{"formula": "orthorhombic TaTiN2O", "sg": "Fmmm", "xc": "DFT-LDA", "average DOS within approximately ±0.2 eV of the Fermi level [states/eV per atom]": 0.588, "largest local magnetic moment (spin contribution) [Bohr magnetons]": 0.000}
{"formula": "cubic Cd2RhMn", "sg": "Fm-3m", "xc": "r²SCAN", "average DOS within approximately ±0.2 eV of the Fermi level [states/eV per atom]": 0.589, "⟨vF⟩ [10⁵ m/s]": 5.702, "degree of spin polarisation around EF [%]": -24.21, "largest local magnetic moment (spin contribution) [Bohr magnetons]": 4.112}
{"formula": "orthorhombic SnAgNiSb", "sg": "Pmn2_1", "xc": "r²SCAN", "average DOS within approximately ±0.2 eV of the Fermi level [states/eV per atom]": 0.498}
{"formula": "hexagonal ordered FeS0.5Se0.5", "sg": "P-6m2", "case": "pressurized to 6 GPa", "xc": "GGA-PBEsol", "average DOS within approximately ±0.2 eV of the Fermi level [states/eV per atom]": 0.941, "⟨vF⟩ [10⁵ m/s]": 2.683}
{"formula": "tetragonal NiScO3", "sg": "P4mm", "xc": "r²SCAN", "average DOS within approximately ±0.2 eV of the Fermi level [states/eV per atom]": 0.294}
{"formula": "hexagonal MgBe3", "sg": "P-6m2", "xc": "LDA+SOC", "average DOS within approximately ±0.2 eV of the Fermi level [states/eV per atom]": 0.138}
{"formula": "monoclinic SbGaSe2Te", "sg": "Cm", "case": "+2% biaxial strain in (100), no Poisson relaxation", "xc": "PBE+D3", "remark": "doubtful", "average DOS within approximately ±0.2 eV of the Fermi level [states/eV per atom]": 0.141}
{"formula": "tetragonal MoZrHf2N4", "sg": "P4mm", "case": "pressurized to 6 GPa", "xc": "GGA-PBE", "average DOS within approximately ±0.2 eV of the Fermi level [states/eV per atom]": 0.465}
{"formula": "tetragonal NbTiO4", "sg": "P-4m2", "xc": "revPBE", "average DOS within approximately ±0.2 eV of the Fermi level [states/eV per atom]": 0.676, "degree of spin polarisation around EF [%]": 91.66, "largest local magnetic moment (spin contribution) [Bohr magnetons]": 0.479}
{"formula": "rhombohedral ordered InP0.5Sb0.5", "sg": "R3m", "xc": "vdW-DF-cx", "average DOS within approximately ±0.2 eV of the Fermi level [states/eV per atom]": 0.049}
{"formula": "HfZrC2", "sg": "R-3m", "xc": "rVV10", "average DOS within approximately ±0.2 eV of the Fermi level [states/eV per atom]": 0.146}
{"formula": "tetragonal CdLiH2", "sg": "P4/mmm", "xc": "WC", "average DOS within approximately ±0.2 eV of the Fermi level [states/eV per atom]": 0.172, "⟨vF⟩ [10⁵ m/s]": 9.127}
{"formula": "W2MoCo", "sg": "Fm-3m", "case": "+0.8% uniaxial strain along [111]", "xc": "GGA-PBEsol", "average DOS within approximately ±0.2 eV of the Fermi level [states/eV per atom]": 1.000, "degree of spin polarisation around EF [%]": -19.26, "largest local magnetic moment (spin contribution) [Bohr magnetons]": 1.129, "strain energy [meV per atom]": 0.952, "longitudinal stress in uniaxial tension (+) or compression (−) [GPa]": 2.662}
{"formula": "orthorhombic Al2Ni", "sg": "Immm", "case": "(001)-plane biaxial strain: -1.6%", "xc": "RPBE", "average DOS within approximately ±0.2 eV of the Fermi level [states/eV per atom]": 0.286, "⟨vF⟩ [10⁵ m/s]": 7.454, "strain energy [meV per atom]": 3.313, "avg. in-plane stress (+ = tension) [GPa]": -1.954}
{"formula": "Pb2TeS", "sg": "Fmmm", "xc": "DFT-LDA", "average DOS within approximately ±0.2 eV of the Fermi level [states/eV per atom]": 0.343}
{"formula": "purple plague (Al2Au)", "sg": "Fm-3m", "case": "uniaxial strain ∥ [001]: +1.5%", "xc": "GGA-PBEsol", "average DOS within approximately ±0.2 eV of the Fermi level [states/eV per atom]": 0.304, "⟨vF⟩ [10⁵ m/s]": 10.79, "strain energy [meV per atom]": 0.958, "longitudinal stress in uniaxial tension (+) or compression (−) [GPa]": 1.096}
{"formula": "Ga2PSb", "sg": "P3m1", "case": "-2% biaxial strain in the (0001) plane", "xc": "PBE+D3", "average DOS within approximately ±0.2 eV of the Fermi level [states/eV per atom]": 0.061}
{"formula": "tetragonal Ba2SbI", "sg": "P4/mmm", "case": "(001)-plane biaxial strain: +1.6%", "xc": "revPBE+D3(BJ)", "remark": "doubtful", "average DOS within approximately ±0.2 eV of the Fermi level [states/eV per atom]": 0.081}
{"formula": "bcc Fe", "sg": "Im-3m", "xc": "DFT-LDA", "average DOS within approximately ±0.2 eV of the Fermi level [states/eV per atom]": 0.992, "⟨vF⟩ [10⁵ m/s]": 4.255, "degree of spin polarisation around EF [%]": 35.66, "Voigt–Reuss–Hill shear modulus [GPa]": 118.8, "E_VRH [GPa]": 307.7, "elastic constant C11 [GPa]": 357.2, "measured": "shear modulus = 80 GPa (99.9+% purity), Young's modulus = 197 GPa (bcc), C11 = 237 GPa (α, bcc, single crystal, 298 K)"}
{"formula": "Ta2NbN3", "sg": "P-6", "case": "-2.25% biaxial strain in the (10-10) plane", "xc": "LAK", "remark": "doubtful", "average DOS within approximately ±0.2 eV of the Fermi level [states/eV per atom]": 0.086}
{"formula": "trigonal Ga2NAs", "sg": "P3m1", "case": "at the lattice parameters of Ga2NP", "xc": "revTPSS", "average DOS within approximately ±0.2 eV of the Fermi level [states/eV per atom]": 0.123}
{"formula": "In2AsBi", "sg": "P-4m2", "xc": "r²SCAN", "average DOS within approximately ±0.2 eV of the Fermi level [states/eV per atom]": 0.403, "⟨vF⟩ [10⁵ m/s]": 10.12}
{"formula": "rhombohedral WHfCSi", "sg": "R3m", "case": "uniaxial strain ∥ [1-100]: +2%", "xc": "GGA-PBE", "average DOS within approximately ±0.2 eV of the Fermi level [states/eV per atom]": 0.333, "⟨vF⟩ [10⁵ m/s]": 3.834}
{"formula": "tetragonal Cu2Sc", "sg": "I4/mmm", "xc": "AM05", "average DOS within approximately ±0.2 eV of the Fermi level [states/eV per atom]": 0.395, "⟨vF⟩ [10⁵ m/s]": 4.931}